Simulation summary

crystal  symmetry  theory  result
Ga4AlP2Sb3  R3m  SevenNet-0 (machine-learned potential)  shear modulus (Hill average) 17.01 GPa; Young's modulus (Hill average) 45.66 GPa; elastic constant C11 71.06 GPa; elastic constant C12 34.62 GPa; elastic constant C13 33.21 GPa; elastic constant C33 92.55 GPa
Ba4RhAsBr2  P2/m  PET-MAD-S 1.6 (machine-learned potential)  shear modulus (Hill average) 15.40 GPa; Young's modulus (Hill average) 39.12 GPa; Poisson's ratio (Hill average) 0.270; longitudinal speed of sound in a polycrystal 3.122 km/s; transverse speed of sound in a polycrystal 1.751 km/s; elastic Debye temperature 174.7 K